Calculated properties

When antimony trifluoride (P212121, #19) is calculated with r2SCAN+rVV10, the Raman shift of the most intense peak is 492 cm^-1, the Raman scattering efficiency of the strongest peak above 50 cm⁻¹ is 247.6 10⁻⁹ per cm and steradian, the differential Raman cross-section per unit volume summed over all non-LO lines above 50 cm⁻¹ is 554.1 10⁻⁹ per cm and steradian, the contribution of the strongest Raman mode to the total peak area above 50 cm⁻¹ (without longitudinal optical modes) is 45 % and the highest zone-centre vibrational wavenumber excluding the longitudinal-optical (LO) shift is 586 cm^-1.